Calculated properties

Ti₂W₅ (space group Fmmm) (-1% uniaxial strain along [100]) was studied in EAM (force field), where its E_strain equals 1.482 meV/atom and its uniaxial stress (tension positive) equals -2.898 GPa.